Within r²SCAN+rVV10, Cs6AuSbPo in P-6 is found to have a magnetic moment of 0.0 μB per atom.
Within r2SCAN, IrSi3P3 in R3m is found to have a magnetic moment of 0.0 μB per atom.